| formula | functional | remark | result |
|---|---|---|---|
| SnSe(010) [Cmcm] deposited on orthorhombic Zn2SnO4(001) [spinel (100)] | r2SCAN+rVV10 | - | work of separation 1.09 J/m²; shortest film–substrate distance 2.22 Å; interface dipole 0.197 eV |
| Fm-3m LaTe(100) on P4/nmm PbBrF(001) | r2SCAN+rVV10 | this method failed a lab check: work of separation | work of separation 0.435 J/m² |
| trigonal BaMg2Sb2(10-11) deposited on orthorhombic Si2N2O(010) | r2SCAN+rVV10 | - | work of separation 1.68 J/m²; shortest film–substrate distance 2.03 Å; interface dipole -1.35 eV |
| Tl(0001)/rhombohedral trifluoride-type AlF3(11−20) interface | r2SCAN+rVV10 | - | equilibrium interface separation d_eq 2.85 Å |
| HfNCl on GeSe | r2SCAN+rVV10 with HSE06 band edges | - | electron barrier from the bottom layer into the top layer -0.929 eV |
| orthorhombic FeP2(101) deposited on cubic InP(110), lattice match 2 | r2SCAN+rVV10 with HSE06 band edges | - | hole barrier from the film into the substrate -0.0731 eV; electron barrier from the substrate into the film 0.159 eV |
| fcc Ag(100) on a monoclinic V2Se9(110) substrate | r2SCAN+rVV10 with HSE06 band edges | this method failed a lab check: a barrier's change between two metals on one substrate | electron barrier height 0.958 eV; hole barrier height 0.575 eV |
| AlZr on top of a-HfO2 | DFT-r2SCAN | a learned potential made the glass; this method failed a lab check: effective work function on HfO₂ | eWF 3.46 eV |
| bcc V(110) deposited on cubic CuBr(100) | r2SCAN+rVV10 | this method failed a lab check: work of separation | work of separation 2.36 J/m² |
| orthorhombic SrNbO3(010) deposited on rock-salt MgO(100) | r2SCAN+rVV10 | this method failed a lab check: work of separation | work of separation 2.21 J/m² |
| R-3c LaAlO3(10-14) on F-43m ZnS(110) | r2SCAN+rVV10 | - | work of separation 1.38 J/m²; shortest film–substrate distance 1.99 Å; interface dipole -1.45 eV |
| tetragonal ZrO2(100) deposited on cubic CdTe(110) | r2SCAN+rVV10 | - | work of separation 0.682 J/m²; shortest film–substrate distance 2.23 Å; interface dipole -0.989 eV |
| hexagonal NbN(10-10) deposited on cubic MgS(100) | r2SCAN+rVV10 | this method failed a lab check: work of separation | work of separation 0.389 J/m² |
| MoSe2 monolayer contacted by Al(110) | r2SCAN+rVV10 with HSE06 band edges | this method failed a lab check: a barrier's change between two contacts, against spectra | electron barrier height 0.553 eV; hole barrier height 1.25 eV |
| tetragonal SrO2(001) deposited on cubic BaSnO3(100) | r2SCAN+rVV10 | - | work of separation 0.921 J/m²; shortest film–substrate distance 2.17 Å; interface dipole -0.369 eV |
| fcc Pt(111) deposited on tetragonal AgYTe2(100), lattice match 3 | r2SCAN+rVV10 | - | shortest film–substrate distance 2.57 Å; interface dipole 0.490 eV |